Simulation summary

* Ga3BP4 in I-42m, at 6 GPa: r2SCAN computed E_g (direct) 1.422 eV
* Ta3Sn in Pm-3n, under 8 GPa: HSE06 computed bandgap energy 0.00 eV [experiment: Ta3Sn (A15, Pm-3n) at ambient pressure: band gap = 0 eV (a metal, no gap)]
* Nb4W2CoNi in R-3m, ε_biax = +1% in the (0001) plane: optPBE-vdW total magnetic moment per atom 0.11 μ_B/atom
* Hf3InP in Cmcm, [010] axis strained uniaxially by +1.6%: r2SCAN maximum first-shell bond length around hafnium 2.509 Å
* Cd3BeS2Te2 in Pm: r2SCAN electron band mass 0.16 m0
* HfZr7C4N in R3m: HSE06 density of states within about 0.4 eV of the Fermi energy 0.267 states/eV per atom
* Ca6W2N6O in R-3: AM05 electron band mass 1.51 m0
* AgC2N3 (silver dicyanamide) in Pnma, under 6 GPa: PBEsol computed bandgap energy 2.65 eV
* Cd4BeS5 in R3m: PET-MAD-S 1.6 (machine-learned potential) G_VRH 14.50 GPa, E_VRH 40.36 GPa, single-crystal elastic constant C11 75.21 GPa, single-crystal elastic constant C12 53.76 GPa, single-crystal elastic constant C13 46.67 GPa, single-crystal elastic constant C33 125.5 GPa
* Pd3Cu2 in R-3m: EAM (force field) single-crystal elastic constant C44 36.56 GPa, polycrystalline Poisson's ratio ν (Hill average) 0.383, longitudinal sound speed in the polycrystalline material 4.558 km s⁻¹, shear sound speed (polycrystalline) 1.982 km s⁻¹, θ_D from elastic constants 277.7 K
* PtFe6Ni7 in P4/mmm: PBEsol (remark: doubtful: the average over energy may be far from the value at the Fermi level itself, and can even change the other way) density of states within about 0.4 eV of the Fermi energy 0.926 states/eV per atom
* Pb4Se3Te in Pmmm: HSE06 computed bandgap energy 0.51 eV